Simulation summary

tetragonal ordered Ga0.2Al0.8P [I-4m2], +0.5% (001) biaxial strain
functional: PBE
atomic volume: 21.0 Å^3/atom

MoO2, sheet, +4% biaxial strain in its plane
functional: RPBE
computed E_g: 0.17 eV

orthorhombic VNbO4 [Cmmm], +1% (010) biaxial strain
functional: PBEsol
atomic volume: 10.9 Å^3/atom

monoclinic Li2CoCrF7 [C2/m]
functional: r²SCAN
magnetization M: 0.27 Bohr magnetons per atom

zinc-blende BeS, uniaxial [001] strain of -3%
functional: PBEsol+D3(BJ)-ATM
m_h* (harmonic average over directions): 0.434 m0
E(ε) − E(0): 4.756 meV/atom
tension-positive uniaxial stress: -3.567 GPa

orthorhombic ordered Zr0.5Hf0.5O2 [Pnc2]
functional: PBEsol
CBM effective mass: 1.25 m0

rock-salt CaSe
functional: rev-vdW-DF2
m_h* (harmonic average over directions): 0.382 m0

rhombohedral CdZn4S4Se [R3m], uniaxial [11-20] strain of -2.4%
functional: Stillinger-Weber (force field)
E(ε) − E(0): 3.308 meV/atom
tension-positive uniaxial stress: -1.963 GPa

rhombohedral ordered Ga0.6Al0.4As [R3m]
functional: LDA
atomic volume: 22.3 Å^3/atom

BaAg3Ga4 [P4/mmm]
functional: PBE
enthalpy of formation: -0.19 eV atom⁻¹

hexagonal ordered Sn0.5Ge0.5N [P-6m2]
functional: LDA
enthalpy of formation: 0.48 eV atom⁻¹

monoclinic Zn2ZrTiO6 [C2/m], +2% (001) biaxial strain
functional: PBE
lattice constant a: 12.95 Å
lattice parameter b: 3.230 Å
unit-cell edge length c: 6.665 Å
calculated density: 4.635 g/cc
mean nearest-neighbour (NN) spacing: 1.961 Å
d_min(O–first shell): 1.905 Å

C49 TiGe2
functional: PBE
calculated density: 6.522 g/cc
mean nearest-neighbour (NN) spacing: 2.632 Å
lattice constant a: 3.694 Å
lattice parameter b: 14.33 Å
unit-cell edge length c: 3.714 Å
d_min(Ti–any atom): 2.688 Å
measured: TiGe2 (TiSi2 type, Fddd): density 6.69 g/cm³ (X-ray)

ilmenite-type MgSnO3 [R-3], uniaxial [0001] strain of +0.75%
functional: PBEsol
lattice constant a: 5.271 Å
unit-cell edge length c: 14.21 Å
calculated density: 5.568 g/cc
mean nearest-neighbour (NN) spacing: 2.046 Å
d_min(Sn–first shell): 2.042 Å
distance from Sn to its farthest first-shell neighbor: 2.140 Å
measured: unstrained MgSnO3 (ilmenite, R-3): a = 5.25, c = 14.09 Å (X-ray diffraction)

CaGa4O7 [C2/c], -1% uniaxial strain along [001]
functional: PBE
distance from Ga to its farthest first-shell neighbor: 1.910 Å
mean lateral strain ε_lat: 0.289 %

orthorhombic MnFe2Pd4Ni5 [Pmm2], +2% (001) biaxial strain
functional: PBEsol
atomic volume: 12.5 Å^3/atom

tetragonal MnPtNi6 [P4/mmm], at 20 GPa
functional: PBE
DOS within ~0.2 eV of E_F: 1.505 states/eV per atom
spin polarization ratio near the Fermi energy: -27.80 %
largest atomic spin magnetic moment: 2.986 μ_B

Sc3GaN4 [P4/mmm]
functional: GW (G0W0 from PBE)
computed E_g: 1.12 eV

monoclinic ordered Ga0.125Al0.875N [Cm]
functional: PBEsol
computed minimum direct energy gap: 3.778 eV

CdSeMoO6, nanosheet, under an in-plane biaxial strain of -1.5%
functional: rSCAN
CBM effective mass: 1.76 m0

cubic Pd2SbHg [Fm-3m]
functional: SevenNet-l3i5 (machine-learned potential)
B_0: 112 GPa

wurtzite MgTe [P63mc], -1.5% biaxial strain in the (0001) plane
functional: PBE
CBM effective mass: 0.17 m0

tetragonal Be2RuPt [P4/mmm], at 4 GPa
functional: PBEsol
DOS within ~0.2 eV of E_F: 0.579 states/eV per atom
average Fermi velocity: 5.053 10⁵ m/s

rock-salt PbSe [Fm-3m], -2% biaxial strain in the (001) plane
functional: revTPSS
lowest zone-center optical phonon frequency (negative if imaginary): 52.59 cm-1